spinel MnFe2O4 (Fd-3m) / LDA / magnetic moment 0.71 μB/atom [experimental value: saturation moment per atom 0.714 μB (extrapolated to 0 K)]
NaLaSn2O6 (C2/m) / MACE-MPA-0 (machine-learned potential) (remark: without LO-TO splitting) / highest zone-center phonon 695 cm-1
HfSiC2 (P63mc) / PBEsol / lowest optical phonon at the zone centre (negative if imaginary) 45.45 cm⁻¹
Li2HfN2 (P-3m1) / GLLB-SC / calculated band gap 3.56 eV
LiAuB2C2 (P-3m1) / PBE / density of states within about 0.2 eV of the Fermi level 0.251 states/eV per atom
SnSb (P4/mmm), +1.5% [110] uniaxial strain / WC / density of states within about 0.2 eV of the Fermi level 0.539 states/eV per atom / energy relative to the unstrained cell 0.287 meV/atom / uniaxial stress, positive in tension 0.112 GPa
Li12Au4SO11 (Amm2) / HSE06 / calculated smallest direct gap 3.021 eV
anatase-type SnO2, +1.2% biaxial strain parallel to (001) / revPBE+D3(BJ) / electron effective mass 0.23 m_e [experimental value: unstrained SnO2 (rutile, P42/mnm): electron mass 0.24 m_e]